First-principles data

marcasite RuP2 by r2SCAN meta-GGA → ΔHf -0.69 eV/atom
MgPb4S4Se (space group Imm2), (100) surface, 4.1 Å film by DFT-LDA → calculated Eg (direct) 1.742 eV
SnHgS2(11-20) slab (space group P-3m1, trigonal), 5.4 Å thick by r2SCAN meta-GGA → average distance from each atom to its closest neighbor 2.641 Å, geometric slab thickness excluding atomic radii 4.005 Å, minimum interatomic distance 2.342 Å
ordered PbSe0.5Te0.5 (space group I4_1/amd, tetragonal), neutral vacant lead site, 32-atom host supercell, chemical potentials taken from the elemental phases by PET-OMat-S (machine-learned potential) → defect formation energy 1.76 eV
ordered Ta0.5Nb0.5Sn2 (space group I422, tetragonal) by WC → average DOS within approximately ±0.4 eV of the Fermi level 0.596 states/eV per atom
CdBiSb (space group P3m1), (11-20) surface, 10.6 Å film by DFT-LDA (remark: doubtful: it includes the strain energy of another functional's geometry) → surface formation energy 0.55 J m⁻²
MgCd3Hg4Te8 (space group Pmm2), neutral F interstitial, 32-atom cell, from the pure elements by r2SCAN+D3(BJ)-ATM → defect formation energy -1.93 eV
La4Y2PSb5 (space group P-1) by r2SCAN meta-GGA → average distance between Y and its 6 nearest neighbours 3.133 Å
HfTi2In (space group P4/mmm, tetragonal), neutral interstitial oxygen atom, 32-atom host supercell, chemical potentials taken from the elemental phases by MACE-MPA-0 (machine-learned potential) → defect formation energy -5.58 eV
ZnRu7Si8 (space group Cmmm, orthorhombic), middle impurity pair by r2SCAN meta-GGA → d_min(Zn–Zn) 4.133 Å
BaPtZnIn (space group R3m, rhombohedral) by DFT (PBEsol) → lowest Γ-point phonon frequency excluding acoustic modes (imaginary reported as negative) 62.29 cm⁻¹
U2PN2(11-20) slab (space group P-3m1, trigonal), 5.6 Å thick by DFT-LDA → average DOS within approximately ±0.2 eV of the Fermi level 1.983 states/eV per atom, spin polarisation of the electronic states near the Fermi level 73.43 %, maximum local spin moment 0.992 μB
PbSnS2 (space group Pmmn), (010) surface, 8.8 Å film by PET-OMAD-S (machine-learned potential) → surface formation energy 0.29 J m⁻²
ordered Sr2Ta1.5Nb0.5O7 (space group Amm2, orthorhombic) by SevenNet-l3i5 (machine-learned potential) → largest normal-mode wavenumber at the simulation cell's Brillouin-zone center 829.1 cm⁻¹
Ta10Nb3(010) slab (space group P-1, triclinic), 5.4 Å thick by DFT (PBEsol) → average DOS within approximately ±0.2 eV of the Fermi level 1.568 states/eV per atom
Ca3STe2(10-10) slab (space group P6_3/mmc, hexagonal), 11.0 Å thick by DFT (PBEsol) (remark: doubtful: the cells may differ in a second way, such as a distortion that only some of them made, so their differences needn't come from the stated change) → E_vac − E_VBM 4.02 eV
LiLaSn2(100) slab (space group Cmcm, orthorhombic), 11.3 Å thick by HSE03 → WF 3.29 eV
V8Al4CN3 (space group P-3m1, trigonal) by DFT-LDA → average DOS within approximately ±0.4 eV of the Fermi level 0.669 states/eV per atom
ZnIn5Ga4 (space group C2/m) by r2SCAN+D3(BJ)-ATM (remark: doubtful) → average DOS within approximately ±0.2 eV of the Fermi level 0.361 states/eV per atom
ordered Cs0.5Na0.5CdSb (space group P-3m1, trigonal) by MACE-MPA-0 (machine-learned potential) → lowest Γ-point phonon frequency excluding acoustic modes (imaginary reported as negative) 39.30 cm⁻¹
YSc2Ir3(101) slab (space group P4/mmm, tetragonal), 12.3 Å thick by r2SCAN meta-GGA → average distance from each atom to its closest neighbor 2.727 Å, geometric slab thickness excluding atomic radii 11.14 Å, minimum interatomic distance 2.590 Å
CdSnO2 (space group Pm, monoclinic) by r2SCAN+rVV10 → cell length a 6.537 Å, b-axis lattice constant 3.361 Å, lattice parameter c 9.523 Å
trigonal BaSi2 (space group P-3m1), neutral Ni interstitial, 54-atom cell by HSE06 hybrid DFT → average DOS within approximately ±0.4 eV of the Fermi level 0.222 states/eV per atom
Ca2Ru2O7 (space group Imma, orthorhombic), neutral vacant ruthenium site (site 1 of 2), 44-atom host supercell, chemical potentials taken from the elemental phases by DFT (PBEsol) (remark: doubtful) → defect formation energy 7.27 eV
Sc3ZnO (space group Pm-3m, cubic), fluorine-on-oxygen substitution, 1 out of 7 by HSE06 hybrid DFT → average DOS within approximately ±0.4 eV of the Fermi level 0.379 states/eV per atom
ordered MoSe1.25Te0.75 (space group Pm, monoclinic), neutral vacant tellurium site (site 2 of 3), supercell size: 24 atoms by DD-r2SCANH → calculated largest energy gap near the Fermi level 0.526 eV, calculated HOMO-LUMO energy gap ΔEHL 0.526 eV
Pt3B2 (space group R-3c, rhombohedral), gallium-on-boron substitution, 1 out of 16 by DFT (PBEsol) → average DOS within approximately ±0.4 eV of the Fermi level 0.156 states/eV per atom
KNa2VO4(100) slab (space group I-42m, tetragonal), 14.3 Å thick by HSE03 → calculated Eg 4.75 eV
ScFe6Sn6 (space group P6/mmm, hexagonal) by DFT (PBEsol) → cell length a 5.281 Å, lattice parameter c 8.745 Å
Ir3NiB3 (space group R-3, rhombohedral), neutral vacant nickel site, 28-atom host supercell, chemical potentials taken from the elemental phases by DFT (PBEsol) → defect formation energy 1.74 eV
Cs2HfBr4ClI (space group I4mm, tetragonal) by r2SCAN meta-GGA → bulk modulus B0 11 GPa
Hf2FeIr2CuGa2 (space group P-4m2, tetragonal) by DFT-LDA → average DOS within approximately ±0.4 eV of the Fermi level 0.502 states/eV per atom, spin polarisation of the electronic states near the Fermi level 17.92 %, maximum local spin moment 0.464 μB